* a Si dangling bond (backed by two N and one O) with added O near the interface of Si2N2O on Si(001), 3.4 Å into the amorphous Si2N2O from interface 2: DFT-r2SCAN (remark: one site in one model; the site was built around H, so may be tight; a lower structure may be missing; the passivant also bonds to other atoms; not checked against measurements) oxygen binding energy (positive when bound, relative to the free atom) for a charge-conserving reaction at q = -1 8.03 eV, energy required to remove O as a free atom with E_F at the top of the Si valence band 5.50 eV, binding energy referenced to a single O atom in vacuum (Fermi level midway between the Si VBM and CBM, positive for exothermic binding) 6.26 eV, BE relative to gas-phase atomic O (E_C − E_F = 0 in Si, positive = favorable binding) 7.02 eV